| crystal | system | functional | remark | result |
|---|---|---|---|---|
| C-doped BP (F-43m, 3.12% of B sites substituted, 1.3×10²¹ cm⁻³) | neutral dopants in a periodic supercell, undoped r2SCAN lattice parameters, without SOC | TASK on r2SCAN geometries | not checked against measurements; the mass is rough, as the band is strongly mixed | doped-to-undoped band velocity ratio at the Fermi surface, corrected for supercell band folding 0.95 |
| 2H-MoS<sub>2</sub> (P63/mmc) with a substitutional Nb_Mo density of 5.8×10²⁰ cm⁻³ (3.12% of the Mo sublattice) | bulk layered material, ordered neutral dopants, lattice constants fixed at pristine r2SCAN+rVV10 values, SOC neglected | TASK on r2SCAN+rVV10 geometries | not checked against measurements | doped-to-undoped band velocity ratio at the Fermi surface, corrected for supercell band folding 0.98; unfolded spectral weight at the Fermi level 85 %; Nb character of the band at the Fermi surface 4.7 %; percentage contribution of the replaced atom to the undoped band at the Fermi level 2.1 % |